DFT results

Within LAK on r2SCAN geometries, an O atom (bonded to 2 In and 1 Ga; 3.59 Å from the defect) at an O vacancy holding two H (charge 0; as two H on metals; the missing O was bonded to 1 In, 1 Ga and 1 Zn; nearest metals Zn at 2.6 Å, In at 2.6 Å, Ga at 2.7 Å, Zn at 2.9 Å and Zn at 3.2 Å) in amorphous InGaZnO4 with a low mass density of 5.53 g cm⁻³ (remark: such values missed their lab check; a learned potential made the glass) is found to have a quadrupole coupling C_Q of ¹⁷O of 4.91 MHz.

gaseous GeF(NH2)3⁻ (doublet, anion of: triaminofluorogermane) was studied in ωB97X-D3(BJ) (remark: the ion is at best metastable), where its largest N-Ge-N angle equals 114 degrees.